Calculated properties

CdHg3Se2STe (Cm) was studied in GGA-PBEsol (remark: without LO-TO splitting), where its top zone-centre optical mode equals 246 cm^-1.
La2PdCu (Fm-3m, #225) was studied in GGA-PBEsol, where its mean atomic volume equals 23.4 Å3/atom.